DFT results

1. MoOCl3 on NH/Mo(110) at a precoverage of 10.7 NH/nm², simulation cell of 1.12 nm² in the surface plane: rev-vdW-DF2 (remark: the layer rearranges into a higher form than its reference, and a lower one may exist; it may split as it lands) shortest Mo(adsorbate)–Mo(surface) bond length 2.59 Å, shortest Cl–Mo bond length between adsorbate and surface 2.60 Å, shortest O–Mo bond length between adsorbate and surface 2.02 Å, longest Mo–Cl bond in the adsorbed species 2.58 Å, Mo–O bond length in the adsorbate 2.06 Å